Simulation summary

When Ta6Mo5Pt (Immm) is calculated with DFT-r2SCAN, the bulk elastic modulus is 245 GPa. When rhombohedral Y2W2O7 (R3m, #160) is calculated with DFT-r2SCAN, the volume is 12.2 Å3/atom. We ran an independent-particle absorption spectrum (r2SCAN, shifted to G0W0's gap) on zinc-blende CdTe (F-43m) and found that its theoretical maximum solar cell efficiency for a film 30 nm thick is 7.45 %, its calculated absorption onset offset E_onset − Eg is 0.03 eV, its birefringence at 589 nm is 0.000 and its RI at 589 nm is 2.94. Experiment gives CdTe (F-43m) a refractive index of 2.67 (at 2000 nm). We ran DFT-r2SCAN on a (101)-oriented orthorhombic YNi3Si2 surface (Imma, #74) (no spin) and found that its work function is 4.13 eV.